Calculated properties

Calculations on the gas-phase reaction Ti(CH₃O)₂I₂ + CH₃OH → Ti(CH₃O)₃I + HI with PW6B95-D3(BJ)//ωB97X-D3(BJ) (remark: the same calculation in ωB97M-V missed its lab check on activation energies; the saddle lies below the separated products) yield an enthalpy of the singlet transition state relative to the separated reactants at 298 K of 1.8 kJ mol⁻¹.

Calculations on the gas-phase reaction Ru(cyclo[CHCHCHCHN])(EtCp) + SiF(OSiH3)3 → Ru(cyclo[CHCHCHCHN])F + Si(OSiH3)3(cyclo[C(CH2CH3)CHCHCHCH]) (second reactant: a molecular model of a fluoride; surface modeled: silica) with ωB97M-V//ωB97X-D3(BJ) (remark: not checked against measurements; the saddle lies below the separated products) yield an enthalpy of the singlet transition state relative to the separated reactants at 298 K of 275.6 kJ mol⁻¹.

Calculations on the gas-phase oxidative addition Ir(MeC(NMe)2)(CO)₂ + Si₂H₆ → Ir(MeC(NMe)2)(SiH₃)₂(CO)₂ (Me-amd: N,N'-dimethylacetamidinate) with PW6B95-D3(BJ)//ωB97X-D3(BJ) (remark: the same calculation in ωB97M-V missed its lab check on activation energies) yield an enthalpy of the singlet transition state relative to the separated reactants at 298 K of 36.0 kJ mol⁻¹.

With CCSD(T)//ωB97X-D3(BJ), we obtain for the gas-phase reaction WCl₃F₂ + HF → WCl₂F₃ + HCl (remark: the same calculation in ωB97M-V missed its lab check on activation energies; the saddle lies below the separated products; strong spin-orbit coupling is left out; its basis overbinds saddles with such heavy atoms, so the barrier is probably too low) an activation enthalpy ΔH‡ at 298 K for the doublet pathway from isolated reactants of -18.9 kJ mol⁻¹.

With CCSD(T)//ωB97X-D3(BJ), we obtain for the gas-phase reaction NbCl₂F₃ + HCl → NbCl₃F₂ + HF (remark: the same calculation in ωB97M-V missed its lab check on activation energies; its basis overbinds saddles with such heavy atoms, so the barrier is probably too low) an enthalpy of the singlet transition state relative to the separated reactants at 298 K of 22.8 kJ mol⁻¹.

With PW6B95-D3(BJ)//ωB97X-D3(BJ), we obtain for the gas-phase protolysis Mo(N(CH3)2)4 + (CH3)2NNH2 → Mo(CH3N(CH3)NH)(N(CH3)2)3 + HN(CH3)2 (remark: the same calculation in ωB97M-V missed its lab check on activation energies; part of the path wasn't followed, so the barrier may be higher) an enthalpy of the singlet transition state relative to the separated reactants at 298 K of 61.2 kJ mol⁻¹.

Calculations on the formation of MoH(CH₃)I₄ from MoI₄ and CH₄ by gas-phase oxidative addition with PBE0-D3(BJ)//ωB97X-D3(BJ) (remark: the same calculation in ωB97M-V missed its lab check on activation energies) yield an enthalpy of the singlet transition state relative to the separated reactants at 298 K of 196.3 kJ mol⁻¹.

Calculations on the gas-phase protolysis Pt(CH3)2(cod) + CH3CH2OH → Pt(CH3CH2O)(CH3)(cod) + CH4 (cod: 1,5-cyclooctadiene) with PW6B95-D3(BJ)//ωB97X-D3(BJ) (remark: the same calculation in ωB97M-V missed its lab check on activation energies) yield an enthalpy of the singlet transition state relative to the separated reactants at 298 K of 120.8 kJ mol⁻¹.

With ωB97M-V//ωB97X-D3(BJ), we obtain for the gas-phase insertion Si(CH3)3(N(CH3)2) + GeH2 → CH3GeH2Si(CH3)2N(CH3)CH3 (remark: this method missed its lab check on activation energies) an enthalpy of the singlet transition state relative to the separated reactants at 298 K of 52.7 kJ mol⁻¹.

With PW6B95-D3(BJ)//ωB97X-D3(BJ), we obtain for the gas-phase ligand exchange RhCl3 + Si(CH3)3(N(CH3)2) → Rh(N(CH3)2)Cl2 + SiCl(CH3)3 (remark: not checked against measurements; a ground state's spin is unsure) an enthalpy of the singlet transition state relative to the separated reactants at 298 K of -98.9 kJ mol⁻¹.

With PBE0-D3(BJ)//ωB97X-D3(BJ), we obtain for the gas-phase ligand-exchange reaction RhH(CO)₄ + In(CH₃)₃ → Rh(CH₃)(CO)₄ + InH(CH₃)₂ (remark: not checked against measurements; a far lower saddle may exist) an enthalpy of the singlet transition state relative to the separated reactants at 298 K of 166.6 kJ mol⁻¹.

Calculations on gas-phase NiCl₂ + CH₃C(O)OH ⟶ Ni(CH₃C(O)O)Cl + HCl with PBE0-D3(BJ)//ωB97X-D3(BJ) (remark: the same calculation in ωB97M-V missed its lab check on activation energies; the saddle lies below the separated products) yield a Δ‡H at 298 K (triplet PES, referenced to separated reactants) of -38.7 kJ mol⁻¹.

With r2SCAN-D4//ωB97X-D3(BJ), we obtain for the gas-phase reaction Ta(CH₃)₃Cl₂ + CH₃CH₂OH → Ta(CH₃CH₂O)(CH₃)₂Cl₂ + CH₄ (remark: the same calculation in ωB97M-V missed its lab check on activation energies) an enthalpy of the singlet transition state relative to the separated reactants at 298 K of 17.8 kJ mol⁻¹.

With PBE0-D3(BJ)//ωB97X-D3(BJ), we obtain for the gas-phase abstraction Rh(EtCp)(chd) + Br → Rh(cyclo[C(CHCH3)CHCHCHCH])(chd) + HBr (chd: 1,3-cyclohexadiene) (remark: the same calculation in ωB97M-V missed its lab check on activation energies; the saddle lies below the separated products) an activation enthalpy ΔH‡ at 298 K for the doublet pathway from isolated reactants of -43.7 kJ mol⁻¹.

With ωB97M-V//ωB97X-D3(BJ), we obtain for the gas-phase ligand exchange Hf(N(CH3)2)3Cp + Si2H6 → HfH(N(CH3)2)2Cp + CH3N(CH3)SiH2SiH3 (remark: not checked against measurements; the saddle lies below the separated products) an enthalpy of the singlet transition state relative to the separated reactants at 298 K of 23.9 kJ mol⁻¹.

With r2SCAN-D4//ωB97X-D3(BJ), we obtain for the gas-phase abstraction W(CH3)6 + OH → W(CH2)(CH3)5 + H2O (remark: the same calculation in ωB97M-V missed its lab check on activation energies) an activation enthalpy ΔH‡ at 298 K for the doublet pathway from isolated reactants of -32.7 kJ mol⁻¹.

Calculations on the gas-phase reaction Co(CH₂CHCH₂)(CO)₃ + H₂O₂ → Co(OOH)(CO)₃ + CH₃CHCH₂ with ωB97M-V//ωB97X-D3(BJ) (remark: this method missed its lab check on activation energies) yield a Δ‡H at 298 K (triplet PES, referenced to separated reactants) of 86.6 kJ mol⁻¹.

Calculations on the gas-phase oxidative addition Ru(chd)(CO)2 + H2S → RuH(chd)(SH)(CO)2 (chd: 1,3-cyclohexadiene) with PW6B95-D3(BJ)//ωB97X-D3(BJ) (remark: the same calculation in ωB97M-V missed its lab check on activation energies) yield an enthalpy of the singlet transition state relative to the separated reactants at 298 K of -22.5 kJ mol⁻¹.

Calculations on the gas-phase reaction Ru(C2H5)Cp(CO)2 + Si(CH3)(OSiH3)3 → Ru(CH3)Cp(CO)2 + Si(OSiH3)3(CH2CH3) (second reactant: a molecular model of a methyl; surface modeled: a low-k organosilicate) with ωB97M-V//ωB97X-D3(BJ) (remark: not checked against measurements; part of the path wasn't followed, so the barrier may be higher) yield an enthalpy of the singlet transition state relative to the separated reactants at 298 K of 280.2 kJ mol⁻¹.

With ωB97M-V//ωB97X-D3(BJ), we obtain for the gas-phase reaction Ti(CH₃O)Cl₃ + CH₃OH → Ti(CH₃O)₂Cl₂ + HCl (remark: this method missed its lab check on activation energies) an enthalpy of the singlet transition state relative to the separated reactants at 298 K of 17.1 kJ mol⁻¹.

Calculations on the gas-phase protolysis MoF6 + CH3C(O)OH → Mo(CH3C(O)O)F5 + HF with PW6B95-D3(BJ)//ωB97X-D3(BJ) (remark: the same calculation in ωB97M-V missed its lab check on activation energies) yield an enthalpy of the singlet transition state relative to the separated reactants at 298 K of 28.2 kJ mol⁻¹.

With ωB97M-V//ωB97X-D3(BJ), we obtain for the formation of RuH₂(SiH₃)₂(PF₃)₃ from RuH₂(PF₃)₃ and Si₂H₆ by gas-phase oxidative addition (remark: this method missed its lab check on activation energies) an enthalpy of the singlet transition state relative to the separated reactants at 298 K of -22.5 kJ mol⁻¹.

With PW6B95-D3(BJ)//ωB97X-D3(BJ), we obtain for the gas-phase protolysis HfCl2I2 + HI → HfClI3 + HCl (remark: the same calculation in ωB97M-V missed its lab check on activation energies) an enthalpy of the singlet transition state relative to the separated reactants at 298 K of 32.5 kJ mol⁻¹.

With ωB97M-V//ωB97X-D3(BJ) (ωB97X-V for some structures), we obtain for the gas-phase ligand exchange Ru(acac)2(CO)2 + Al(CH3)3 → Ru(acac)(CH3)(CO)2 + Al(acac)(CH3)2 (acac: acetylacetonate) (remark: not checked against measurements) an enthalpy of the singlet transition state relative to the separated reactants at 298 K of 12.6 kJ mol⁻¹.